Relaxed structures from a DFT study of interstitial O near the interface of amorphous Al2O3 on amorphous In3GaZn2O8

They can include metastable forms and reference structures, such as a clean host or a free molecule. Learned potentials proposed many of the starting structures, and made any amorphous part.

A periodic cell (Al52Ga10In30O159Zn20, charge +1, net moment 1 μB), relaxed in r2SCAN:
271
Lattice="11 0 0 0 11 0 0 0 26.1985" pbc="T T T"
O 0.756 4.841 0.075
O 7.519 9.395 0.22
O 0.303 10.059 0.188
In 8.203 3.523 0.394
O 5.465 7.035 0.547
Zn 6.917 0.172 0.79
Zn 3.649 0.274 0.785
Ga 5.649 5.175 1.04
O 8.919 5.294 0.997
O 5.929 3.135 1.095
In 2.34 3.743 1.061
In 3.413 7.423 1.101
O 1.266 7.759 1.141
In 9.386 9.179 1.081
In 10.79 6.244 1.311
O 3.784 5.159 1.46
Zn 10.944 1.999 1.613
O 9.097 2.227 1.675
O 3.266 9.604 1.726
O 3.275 1.94 1.911
Zn 1.319 9.722 1.989
O 5.824 0.083 2.389
O 9.349 7.518 2.388
O 1.048 3.323 2.598
O 8.825 10.531 2.586
O 0.816 0.569 2.69
In 5.279 2.079 2.786
O 6.382 5.594 2.781
Zn 8.324 5.675 2.812
O 3.874 7.227 3.159
Ga 2.216 1.58 3.491
Zn 8.848 2.671 3.518
Zn 4.188 5.207 3.491
O 0.486 6.367 3.507
In 4.199 9.428 3.601
O 0.19 9.28 3.657
Ga 10.22 10.904 3.754
O 7.115 1.951 3.919
O 9.36 4.467 4.026
Ga 10.164 7.636 4.107
In 7.202 10.695 4.123
O 4.675 3.484 4.2
Zn 2.228 7.04 4.247
O 6.092 8.918 4.218
O 3.523 0.374 4.252
In 0.572 4.333 4.37
O 10.027 1.509 4.609
In 6.37 6.898 4.621
O 2.591 5.227 4.812
O 1.773 2.497 5.037
O 8.5 7.1 4.987
O 2.884 8.633 5.209
Zn 1.136 9.399 5.403
O 8.944 10.178 5.447
In 6.284 2.863 5.618
O 6.808 4.983 5.685
O 10.822 7.982 5.894
Zn 4.287 0.496 6.021
O 6.358 0.469 5.978
In 8.908 4.961 6.091
In 3.098 3.853 6.22
O 0.051 4.793 6.335
O 5.088 6.884 6.275
In 9.144 1.061 6.48
Zn 1.191 1.513 6.627
O 4.505 2.356 6.629
O 8.1 2.945 6.757
In 8.894 8.393 6.837
O 1.139 10.584 6.869
Zn 0.359 6.504 7.12
In 3.836 8.23 7.123
Zn 5.822 5.446 7.332
O 10.601 1.933 7.577
O 4.275 10.275 7.575
O 9.324 6.402 7.662
O 2.105 2.82 7.8
O 1.754 7.716 7.889
O 7.153 8.714 7.916
In 6.404 10.738 7.994
O 4.14 4.698 8.09
Ga 0.914 9.43 8.249
O 8.343 0.511 8.364
In 3.991 2.523 8.719
O 10.149 9.121 8.779
O 5.942 1.69 8.924
In 7.766 2.76 8.866
O 6.808 4.804 8.923
In 0.366 3.014 9.138
O 4.362 8.002 9.221
Zn 8.618 5.577 9.271
O 9.428 3.839 9.729
Zn 2.254 7.484 9.838
In 6.55 8.123 9.859
O 1.8 9.621 9.861
In 3.946 10.077 9.859
O 3.257 1.034 9.985
In 4.785 5.199 10.063
In 9.269 0.071 10.16
O 6.074 10.162 10.155
Ga 10.131 8.035 10.344
O 10.856 1.331 10.416
O 1.812 3.747 10.432
O 8.477 7.19 10.404
O 0.497 6.881 10.621
Zn 1.505 0.432 10.672
O 4.614 3.238 10.728
Zn 5.948 1.626 10.92
O 7.954 1.663 10.876
O 3.185 6.315 11.076
O 6 6.485 11.152
O 9.849 9.508 11.505
Ga 2.99 2.776 11.595
In 9.227 2.941 11.885
In 1.405 5.318 11.876
O 3.738 9.533 12.001
Zn 7.856 6.397 12.152
O 2.122 1.296 12.328
In 4.487 7.477 12.307
O 10.819 4.017 12.477
O 5.31 1.223 12.678
O 7.987 4.554 12.656
O 6.251 8.566 12.678
Zn 5.522 10.339 12.766
O 2.905 4.111 12.863
O 10.03 1.399 13.299
Ga 9.94 8.965 13.286
O 8.722 7.565 13.492
Ga 0.848 1.45 13.603
In 2.47 9.498 13.649
O 0.642 8.396 13.727
O 0.907 5.678 14.038
O 3.395 7.557 14.011
Ga 5.905 2.029 14.191
O 5.668 3.879 14.248
Al 10.971 4.229 14.202
Al 7.477 4.208 14.3
Zn 3.84 4.478 14.393
O 7.716 2.417 14.453
In 7.164 8.548 14.554
O 1.319 10.968 14.591
O 0.973 2.889 14.735
O 6.365 10.493 14.652
O 9.419 9.93 14.802
Al 0.772 7.114 14.953
In 9.174 1.087 15.208
O 9.523 4.454 15.221
O 7.303 5.686 15.377
O 3.072 9.416 15.733
Al 3.647 7.664 15.847
O 5.271 1.596 15.931
O 4.064 5.796 15.899
O 10.23 7.278 15.865
O 5.635 7.713 15.914
Al 8.98 6.011 15.997
O 1.936 6.915 16.233
Al 6.167 0.091 16.274
O 3.039 3.55 16.283
Al 9.783 8.986 16.295
Al 1.823 10.55 16.285
Al 5.777 5.891 16.396
Al 1.266 2.659 16.492
O 8.097 8.467 16.592
O 10.434 2.066 16.689
Al 2.402 5.222 16.696
O 7.86 0.39 16.775
O 2.09 1.168 16.895
Al 4.565 2.893 16.954
O 0.694 4.341 17.027
O 0.277 9.762 16.963
O 5.741 4.222 17.236
Al 9.806 3.647 17.267
Al 6.538 8.336 17.436
O 5.492 9.893 17.376
O 8.904 5.233 17.599
O 8.068 2.918 17.72
O 3.866 7.785 17.85
O 6.633 6.474 17.953
Al 7.288 4.469 18.09
O 2.578 10.29 18.237
Al 7.966 1.276 18.296
Al 4.078 9.442 18.322
O 4.234 2.054 18.453
O 2.567 5.344 18.454
Al 2.552 1.168 18.727
Al 0.827 9.683 18.711
O 1.474 2.628 18.84
Al 2.697 7.015 18.928
O 6.524 0.674 19.149
O 10.217 3.546 19.108
Al 1.103 4.423 19.055
O 1.319 8.054 19.173
O 6.891 8.671 19.174
O 10.148 9.154 19.331
O 9.328 0.958 19.377
O 0.048 5.819 19.423
Al 10.896 1.92 19.519
O 0.774 0.272 19.601
Al 7.243 6.975 19.613
Al 5.095 1.499 19.922
O 7.493 4.66 19.859
Al 9.451 5.063 19.889
Al 10.658 7.489 19.911
O 8.915 6.827 20.027
O 4.538 9.401 20.108
Al 6.398 10.042 20.256
Al 9.506 10.449 20.296
O 3.396 0.887 20.393
O 3.404 6.886 20.542
O 5.977 6.52 20.754
O 1.778 4.44 20.934
O 5.76 2.808 21.092
O 7.982 10.26 21.089
Al 6.223 4.801 21.193
O 0.386 2.013 21.267
Al 4.81 7.825 21.252
O 5.604 0.359 21.355
Al 3.754 10.469 21.51
Al 0.938 0.324 21.574
O 9.878 4.663 21.589
Al 2.928 5.601 21.632
O 0.113 7.492 21.644
O 2.013 9.905 21.557
O 10.395 10.502 21.815
O 4.45 4.725 21.902
O 6.154 8.796 21.924
Al 1.355 3.172 22.089
Al 6.649 1.492 22.358
Al 4.502 3.082 22.419
Al 1.664 8.255 22.371
Al 0.124 5.792 22.503
O 3.61 8.419 22.548
Al 7.512 9.543 22.63
O 8.228 2.276 22.688
O 2.902 2.49 22.7
O 7.184 4.874 22.762
O 1.887 6.409 22.817
Al 8.863 4.187 22.963
O 4.001 0.015 23.285
O 1.161 0.736 23.423
O 0.674 4.09 23.403
Al 10.288 9.894 23.427
O 6.974 0.011 23.54
O 8.877 8.806 23.478
O 5.61 2.377 23.606
O 9.757 5.862 23.718
Al 2.815 1.133 23.948
O 4.909 6.437 23.887
O 0.713 8.925 23.87
Al 6.399 5.684 24.158
Al 4.053 7.883 24.165
Al 8.72 1.616 24.275
Al 5.381 10.705 24.342
Al 9.127 7.29 24.441
O 9.872 0.287 24.507
O 9.387 3.368 24.605
O 5.317 9.019 24.824
O 7.445 6.982 24.852
Al 0.133 3.751 25.029
O 3.775 2.578 25.137
Al 0.62 0.528 25.24
O 2.994 3.664 25.19
O 2.74 7.979 25.321
O 6.326 4.448 25.429
O 2.404 0.442 25.531
Al 5.779 2.515 25.484
O 7.508 1.783 25.575
Al 0.984 8.445 25.619
O 5.257 0.699 25.805
O 10.202 7.731 25.778
Al 6.476 8.119 25.832
O 0.465 2.202 25.884

A periodic cell (Al52Ga10In30O159Zn20), relaxed in r2SCAN:
271
Lattice="11 0 0 0 11 0 0 0 26.1985" pbc="T T T"
O 0.708 4.837 0.076
O 7.512 9.378 0.232
O 0.251 10.042 0.213
In 8.162 3.512 0.392
O 5.437 7.029 0.507
Zn 6.894 0.159 0.783
Zn 3.625 0.272 0.757
In 2.408 3.684 0.885
Ga 5.624 5.17 1.014
O 8.879 5.295 0.977
O 5.95 3.146 1.098
In 3.399 7.406 1.11
O 1.262 7.757 1.141
In 9.383 9.177 1.077
In 10.777 6.234 1.289
O 3.776 5.155 1.478
Zn 10.986 2.081 1.585
O 9.135 2.251 1.667
O 3.272 9.591 1.728
O 3.318 1.908 1.905
Zn 1.331 9.732 1.969
O 5.843 0.065 2.423
O 9.352 7.515 2.383
O 1.167 3.34 2.554
O 8.825 10.529 2.592
O 0.826 0.599 2.657
In 5.297 2.074 2.771
O 6.372 5.605 2.769
Zn 8.312 5.676 2.792
O 3.896 7.232 3.169
Ga 2.234 1.622 3.456
Zn 8.855 2.67 3.506
Zn 4.162 5.174 3.466
O 0.495 6.386 3.507
O 0.192 9.303 3.648
In 4.211 9.445 3.593
Ga 10.264 10.95 3.674
O 7.129 1.952 3.919
O 9.377 4.469 3.996
Ga 10.165 7.647 4.097
In 7.216 10.685 4.134
O 4.672 3.464 4.204
Zn 2.242 7.05 4.236
O 3.488 0.369 4.265
In 0.597 4.346 4.32
O 6.088 8.918 4.251
O 10.028 1.496 4.608
In 6.343 6.886 4.597
O 2.602 5.239 4.819
O 1.764 2.509 5.022
O 8.494 7.09 4.973
O 2.887 8.637 5.214
Zn 1.139 9.413 5.387
O 8.9 10.162 5.496
In 6.283 2.853 5.614
O 6.806 4.974 5.679
O 10.816 7.998 5.886
Zn 4.272 0.499 6.016
O 6.339 0.48 5.977
In 8.913 4.966 6.057
In 3.099 3.845 6.204
O 0.054 4.798 6.299
O 5.106 6.892 6.292
In 9.145 1.048 6.474
Zn 1.184 1.517 6.603
O 4.502 2.357 6.638
O 8.109 2.941 6.747
In 8.871 8.387 6.817
O 1.151 10.586 6.865
Zn 0.36 6.507 7.087
In 3.838 8.236 7.117
Zn 5.827 5.439 7.329
O 10.604 1.904 7.586
O 9.323 6.402 7.646
O 4.27 10.282 7.584
O 2.101 2.821 7.791
O 1.749 7.716 7.885
O 7.151 8.72 7.936
In 6.398 10.743 7.987
O 4.143 4.699 8.099
Ga 0.912 9.43 8.239
O 8.333 0.519 8.364
In 3.987 2.532 8.721
O 10.149 9.133 8.788
O 5.938 1.694 8.925
In 7.769 2.755 8.854
O 6.813 4.8 8.924
In 0.373 3.009 9.129
O 4.349 8.012 9.227
Zn 8.623 5.577 9.254
O 9.436 3.837 9.713
Zn 2.265 7.483 9.827
In 6.548 8.135 9.868
O 1.797 9.631 9.854
In 3.939 10.088 9.857
O 3.251 1.05 10.001
In 9.277 0.061 10.142
In 4.801 5.195 10.065
O 6.064 10.172 10.161
Ga 10.138 8.034 10.342
O 10.849 1.338 10.427
O 1.826 3.736 10.425
O 8.484 7.187 10.399
O 0.508 6.885 10.621
Zn 1.497 0.43 10.679
O 4.625 3.238 10.735
Zn 5.957 1.626 10.921
O 7.958 1.654 10.87
O 3.193 6.311 11.075
O 6.003 6.494 11.153
O 9.85 9.508 11.506
Ga 2.999 2.76 11.595
In 9.24 2.931 11.863
In 1.42 5.31 11.863
O 3.73 9.541 12.007
Zn 7.866 6.385 12.14
O 2.117 1.287 12.337
In 4.483 7.485 12.304
O 10.835 4.004 12.45
O 7.98 4.536 12.62
O 5.311 1.234 12.685
O 6.244 8.577 12.677
Zn 5.517 10.35 12.778
O 2.91 4.096 12.867
O 10.029 1.402 13.307
Ga 9.935 8.966 13.285
O 8.714 7.565 13.485
Ga 0.845 1.447 13.613
O 0.64 8.399 13.724
In 2.467 9.502 13.659
O 0.902 5.679 14.018
O 3.397 7.555 14.014
Ga 5.902 2.054 14.195
O 5.686 3.901 14.244
Al 10.966 4.229 14.174
Al 7.522 4.215 14.291
Zn 3.852 4.49 14.39
O 7.714 2.416 14.457
In 7.155 8.539 14.556
O 1.317 10.97 14.609
O 0.965 2.896 14.735
O 6.36 10.485 14.661
O 9.421 9.931 14.803
Al 0.77 7.11 14.942
O 9.476 4.48 15.111
In 9.165 1.088 15.213
O 7.294 5.706 15.359
O 3.064 9.411 15.735
O 5.263 1.601 15.931
O 4.06 5.794 15.907
O 10.225 7.275 15.852
Al 3.642 7.662 15.856
O 5.627 7.713 15.919
Al 8.979 6.003 15.964
O 1.929 6.909 16.225
Al 6.159 0.093 16.28
O 3.03 3.55 16.296
Al 9.782 8.983 16.295
Al 1.821 10.546 16.306
Al 5.778 5.887 16.391
Al 1.259 2.665 16.493
O 8.093 8.475 16.592
O 10.423 2.076 16.684
Al 2.389 5.221 16.708
O 7.852 0.395 16.783
O 2.07 1.17 16.912
Al 4.556 2.889 16.969
O 0.674 4.343 17.023
O 0.272 9.753 16.978
O 5.743 4.216 17.232
Al 9.81 3.629 17.328
Al 6.535 8.337 17.438
O 5.482 9.891 17.378
O 8.904 5.212 17.555
O 8.069 2.909 17.748
O 6.64 6.467 17.947
O 3.86 7.783 17.862
Al 7.29 4.468 18.087
O 2.576 10.281 18.232
Al 7.958 1.264 18.315
Al 4.081 9.439 18.348
O 4.226 2.048 18.464
O 2.558 5.349 18.466
Al 0.831 9.684 18.731
Al 2.536 1.161 18.752
O 1.474 2.641 18.855
Al 2.708 7.015 18.961
O 10.213 3.544 19.138
Al 1.116 4.427 19.104
O 6.515 0.663 19.155
O 1.324 8.05 19.189
O 6.885 8.665 19.174
O 9.332 0.957 19.389
O 0.042 5.815 19.436
O 10.16 9.159 19.359
Al 10.903 1.919 19.546
O 0.786 0.286 19.598
Al 7.239 6.97 19.613
Al 5.086 1.491 19.942
O 7.503 4.666 19.854
Al 9.447 5.064 19.922
Al 10.659 7.488 19.927
O 8.914 6.829 20.02
O 4.534 9.393 20.124
Al 6.388 10.028 20.275
Al 9.515 10.455 20.319
O 3.396 0.867 20.401
O 3.407 6.879 20.575
O 5.977 6.508 20.749
O 1.779 4.448 20.961
O 5.762 2.81 21.086
O 7.986 10.246 21.09
Al 6.221 4.785 21.192
O 0.395 2.027 21.28
Al 4.817 7.804 21.296
O 5.611 0.352 21.366
Al 0.945 0.354 21.643
O 9.873 4.663 21.603
O 1.983 9.918 21.568
Al 3.737 10.459 21.557
Al 2.937 5.597 21.677
O 0.105 7.49 21.66
O 10.394 10.528 21.841
O 4.458 4.715 21.902
O 6.164 8.79 21.919
Al 1.381 3.163 22.125
Al 6.664 1.494 22.351
Al 1.651 8.27 22.384
Al 4.515 3.086 22.465
Al 0.127 5.784 22.526
O 3.602 8.48 22.548
Al 7.513 9.539 22.635
O 8.251 2.264 22.678
O 2.922 2.49 22.709
O 7.184 4.864 22.759
O 1.89 6.432 22.836
Al 8.861 4.172 22.975
O 3.997 0.051 23.31
O 0.669 4.105 23.403
Al 10.266 9.886 23.441
O 6.992 0.006 23.541
O 1.185 0.809 23.45
O 8.87 8.789 23.48
O 5.659 2.366 23.586
O 9.746 5.853 23.722
O 4.938 6.511 23.746
O 0.705 8.945 23.881
Al 2.854 1.202 24.068
Al 6.373 5.69 24.135
Al 4.048 7.908 24.159
Al 8.703 1.608 24.284
Al 5.386 10.712 24.336
Al 9.115 7.273 24.449
O 9.865 0.28 24.514
O 9.387 3.352 24.61
O 7.431 6.974 24.848
O 5.324 9.022 24.81
Al 0.137 3.741 25.027
O 3.094 3.765 25.125
Al 0.619 0.505 25.239
O 3.798 2.458 25.25
O 2.736 7.958 25.316
O 6.262 4.467 25.411
O 2.365 0.275 25.53
Al 5.681 2.516 25.459
O 7.481 1.787 25.573
Al 0.984 8.449 25.625
O 5.276 0.648 25.826
O 10.2 7.718 25.771
Al 6.469 8.117 25.824
O 0.501 2.189 25.867

A periodic cell (Al52Ga10In30O159Zn20, charge +1, net moment 1 μB), relaxed in r2SCAN:
271
Lattice="11 0 0 0 11 0 0 0 26.1985" pbc="T T T"
O 0.861 4.804 0.031
O 7.524 9.424 0.218
O 0.283 10.042 0.201
In 8.226 3.51 0.418
O 5.49 7.056 0.57
Zn 6.94 0.217 0.771
Zn 3.64 0.271 0.785
In 2.405 3.714 1.014
O 9.034 5.246 1.014
O 6.023 3.176 1.133
Ga 5.687 5.197 1.067
In 3.431 7.426 1.105
O 1.286 7.755 1.143
In 9.384 9.16 1.088
In 10.863 6.214 1.31
O 3.805 5.171 1.466
Zn 10.957 2.016 1.631
O 9.098 2.191 1.693
O 3.276 9.604 1.731
O 3.305 1.933 1.909
Zn 1.327 9.721 1.991
O 5.854 0.099 2.367
O 9.383 7.499 2.384
O 1.089 3.342 2.57
O 8.843 10.508 2.605
O 0.838 0.574 2.694
In 5.315 2.088 2.78
O 6.438 5.62 2.786
Zn 8.376 5.679 2.802
O 3.888 7.227 3.166
Ga 2.244 1.578 3.49
Zn 8.863 2.665 3.53
Zn 4.179 5.205 3.496
O 0.512 6.363 3.509
In 4.21 9.423 3.607
O 0.213 9.279 3.66
Ga 10.242 10.902 3.755
O 7.133 1.944 3.937
O 9.387 4.458 4.03
Ga 10.186 7.634 4.106
In 7.218 10.692 4.122
O 4.699 3.49 4.189
O 6.107 8.92 4.21
O 3.542 0.371 4.254
Zn 2.243 7.042 4.258
In 0.595 4.326 4.36
O 10.049 1.502 4.617
In 6.393 6.897 4.617
O 2.607 5.229 4.825
O 1.79 2.499 5.03
O 8.522 7.1 4.987
O 2.9 8.635 5.218
Zn 1.151 9.4 5.409
O 8.956 10.172 5.461
In 6.294 2.869 5.622
O 6.828 4.984 5.689
O 10.842 7.978 5.894
Zn 4.305 0.495 6.025
O 6.369 0.461 5.983
In 8.93 4.955 6.091
In 3.101 3.858 6.236
O 0.075 4.79 6.331
O 5.11 6.889 6.274
In 9.152 1.055 6.484
Zn 1.196 1.516 6.619
O 4.514 2.36 6.626
O 8.111 2.941 6.76
In 8.909 8.388 6.837
O 1.149 10.587 6.873
Zn 0.378 6.5 7.119
In 3.853 8.227 7.128
Zn 5.837 5.449 7.332
O 10.609 1.939 7.573
O 4.285 10.274 7.582
O 9.342 6.396 7.662
O 2.115 2.812 7.805
O 1.769 7.715 7.892
O 7.169 8.71 7.923
In 6.418 10.732 7.997
O 4.15 4.699 8.09
Ga 0.925 9.428 8.25
O 8.352 0.512 8.373
In 4.002 2.519 8.72
O 10.161 9.115 8.779
O 5.95 1.687 8.925
In 7.774 2.758 8.868
O 6.815 4.804 8.925
In 0.372 3.009 9.14
O 4.373 7.999 9.226
Zn 8.627 5.575 9.27
O 9.434 3.836 9.733
Zn 2.261 7.482 9.84
In 6.56 8.122 9.864
O 1.81 9.62 9.862
In 3.954 10.076 9.859
O 3.266 1.035 9.994
In 4.793 5.2 10.063
In 9.272 0.07 10.17
O 6.083 10.161 10.158
Ga 10.139 8.032 10.344
O 10.863 1.325 10.417
O 1.813 3.745 10.435
O 8.486 7.185 10.407
O 0.505 6.881 10.628
Zn 1.512 0.427 10.675
O 4.619 3.239 10.728
Zn 5.953 1.627 10.922
O 7.957 1.664 10.882
O 3.192 6.311 11.078
O 6.007 6.484 11.157
O 9.851 9.505 11.507
Ga 2.994 2.771 11.594
In 9.228 2.945 11.887
In 1.409 5.315 11.879
O 3.739 9.532 12.002
Zn 7.86 6.395 12.154
O 2.122 1.295 12.331
In 4.49 7.477 12.306
O 10.817 4.023 12.483
O 5.309 1.225 12.678
O 7.987 4.553 12.662
O 6.253 8.569 12.678
Zn 5.521 10.341 12.767
O 2.904 4.104 12.864
O 10.028 1.401 13.301
Ga 9.938 8.963 13.287
O 8.72 7.563 13.497
Ga 0.846 1.45 13.604
In 2.467 9.496 13.646
O 0.639 8.392 13.728
O 0.914 5.673 14.05
O 3.395 7.555 14.009
Ga 5.901 2.03 14.192
O 5.664 3.881 14.25
Al 10.969 4.23 14.21
Al 7.471 4.208 14.304
Zn 3.837 4.483 14.392
O 7.712 2.418 14.459
In 7.162 8.55 14.556
O 1.313 10.963 14.588
O 0.965 2.886 14.742
O 6.359 10.493 14.653
O 9.411 9.93 14.801
Al 0.768 7.114 14.957
In 9.171 1.087 15.21
O 9.521 4.453 15.231
O 7.299 5.687 15.38
O 3.072 9.417 15.728
Al 3.645 7.667 15.845
O 5.265 1.599 15.931
O 4.061 5.799 15.899
O 10.226 7.278 15.868
O 5.632 7.716 15.916
Al 8.974 6.014 16.001
O 1.933 6.922 16.237
Al 6.159 0.094 16.273
O 3.033 3.554 16.283
Al 9.777 8.986 16.295
Al 1.82 10.548 16.282
Al 5.774 5.895 16.399
Al 1.26 2.66 16.499
O 8.093 8.467 16.596
O 10.427 2.066 16.697
Al 2.397 5.225 16.693
O 7.851 0.393 16.777
O 2.087 1.168 16.888
Al 4.56 2.899 16.952
O 0.685 4.346 17.027
O 0.271 9.764 16.958
O 5.735 4.228 17.239
Al 9.795 3.651 17.264
Al 6.534 8.34 17.44
O 5.487 9.897 17.379
O 8.894 5.236 17.603
O 8.058 2.921 17.723
O 3.862 7.787 17.85
O 6.627 6.479 17.959
Al 7.281 4.472 18.096
O 2.57 10.287 18.228
Al 7.955 1.278 18.296
Al 4.072 9.445 18.321
O 4.227 2.063 18.45
O 2.557 5.346 18.452
Al 2.545 1.167 18.717
Al 0.816 9.683 18.704
O 1.464 2.628 18.826
Al 2.685 7.019 18.92
Al 1.091 4.425 19.047
O 10.208 3.546 19.108
O 6.515 0.679 19.156
O 1.307 8.056 19.169
O 6.888 8.678 19.18
O 10.134 9.152 19.325
O 9.318 0.952 19.372
O 0.037 5.819 19.425
Al 10.886 1.916 19.506
O 0.771 0.271 19.59
Al 7.236 6.981 19.619
Al 5.084 1.508 19.922
O 7.485 4.659 19.868
Al 9.444 5.06 19.898
Al 10.649 7.489 19.914
O 8.906 6.824 20.04
O 4.53 9.403 20.108
Al 6.387 10.048 20.264
Al 9.484 10.442 20.292
O 3.386 0.884 20.374
O 3.389 6.892 20.535
O 5.964 6.524 20.754
O 1.767 4.44 20.925
O 5.74 2.819 21.101
O 7.966 10.269 21.102
Al 6.213 4.809 21.201
Al 4.797 7.831 21.246
O 0.37 2.007 21.255
O 5.582 0.366 21.36
Al 3.749 10.485 21.503
Al 0.926 0.319 21.559
O 9.881 4.652 21.598
Al 2.912 5.606 21.622
O 0.11 7.492 21.645
O 2.013 9.907 21.561
O 10.39 10.49 21.798
O 4.435 4.745 21.92
O 6.139 8.799 21.927
Al 1.343 3.166 22.072
Al 6.614 1.5 22.377
Al 4.479 3.096 22.419
Al 1.664 8.252 22.375
Al 0.121 5.79 22.506
O 2.892 2.459 22.648
O 3.604 8.396 22.556
Al 7.491 9.55 22.643
O 8.193 2.281 22.699
O 7.178 4.888 22.765
O 1.877 6.401 22.818
Al 8.851 4.189 22.969
O 3.972 0.009 23.286
O 1.121 0.734 23.422
O 0.703 4.068 23.418
Al 10.281 9.886 23.41
O 6.941 0.018 23.549
O 8.87 8.803 23.467
O 5.546 2.372 23.624
O 9.756 5.859 23.719
Al 2.766 1.112 23.936
O 0.708 8.926 23.87
O 4.92 6.435 23.951
Al 6.427 5.703 24.18
Al 4.06 7.889 24.177
Al 8.716 1.615 24.274
Al 9.138 7.296 24.441
Al 5.348 10.742 24.36
O 9.842 0.263 24.495
O 9.383 3.366 24.594
O 5.305 9.05 24.843
O 7.456 7.015 24.862
Al 0.129 3.718 25.031
O 2.961 2.703 25.131
Al 0.575 0.503 25.25
O 2.741 7.982 25.323
O 2.373 0.379 25.527
Al 5.799 2.569 25.477
O 6.449 4.477 25.457
O 7.505 1.773 25.577
O 4.057 3.369 25.554
Al 0.985 8.442 25.62
O 5.191 0.786 25.791
O 10.219 7.714 25.777
Al 6.479 8.148 25.838
O 0.379 2.16 25.886
